At the r2SCAN level, the (100) surface of HoIr2 in Fd-3m (ending in half a plane of Ho over 2 Ir) shows an outer atoms move out from slab middle (Ho) of -0.22 Å.
According to r2SCAN+rVV10 with HSE06 band edges, Bi on Ac's site in Rb3Ac2BiS6 in C2/m (in the growth that favours it most) (remark: further charges may be stable) has a formation energy with Fermi level at valence band top (charge 0) of -0.01 eV, a formation energy with Fermi level at valence band top (charge -1) of 3.19 eV, a formation energy with Fermi level at valence band top (charge -2) of 6.21 eV, a formation energy with Fermi level at valence band top (charge -3) of 9.18 eV and a formation energy with Fermi level at valence band top (charge -4) of 11.90 eV.
According to r2SCAN with HSE06 band edges, interstitial O in tetragonal YNbO4 in I41/a (in the growth that favours it most) has a formation energy with Fermi level at valence band top (charge +2) of 0.88 eV, a formation energy with Fermi level at valence band top (charge +1) of 1.71 eV, a formation energy with Fermi level at valence band top (charge 0) of 2.65 eV, a formation energy with Fermi level at valence band top (charge -1) of 5.33 eV and a formation energy with Fermi level at valence band top (charge -2) of 7.75 eV.
At the r2SCAN+rVV10 with HSE06 band edges level, a chromium-for-germanium substitution in K₄GeSe₄ in P4̄3n, #218 (lattice site 2a (0 0 0), growth environment most favourable for its incorporation) shows a formation energy with Fermi level at valence band top (charge +2) of -0.24 eV, a formation energy with Fermi level at valence band top (charge +1) of -0.49 eV, a formation energy with Fermi level at valence band top (charge 0) of 0.03 eV, a formation energy with Fermi level at valence band top (charge -1) of 2.49 eV and a formation energy with Fermi level at valence band top (charge -2) of 6.01 eV.
According to r2SCAN with HSE06 band edges, an indium-for-zinc substitution in ZnPdF₆ in R3̄, #148 (remark: further charges may be stable) has an emission width at 300 K (hole capture at charge 0) of 0.57 eV.
According to r2SCAN, a neutral nickel vacancy defect in Sc₂Ni in Fd3̄m, #227 (μ_Ni at the Ni-rich limit) has a unrelaxed formation energy of 2.28 eV and a change of net moment of 0.0 μB.
At the r2SCAN level, a phosphorus-for-silicon substitution complexed with a fluorine-for-carbon substitution in 4H-SiC shows a transition level above valence band (+3/+2) of -0.06 eV, a transition level above valence band (+2/+1) of 1.55 eV and a transition level above valence band (+1/0) of 2.10 eV.
At the PBE0 level, a sulfur-for-nitrogen substitution complexed with a germanium-for-aluminum substitution in AlN shows a metastable transition level above valence band (+2/+1) of 4.29 eV and a metastable transition level above valence band (+1/0) of 4.24 eV.